Calculated properties

SiMe3(NHSiMe3) adsorbed on chlorinated monoclinic HfO2(-111), with 2.3 terminal Cl and 6.9 bridging Cl per nm², molecularly adsorbed at 0.76 per nm²
functional: r²SCAN+rVV10
shortest nonbonded distance from adsorbate H to surface Cl: 2.62 Å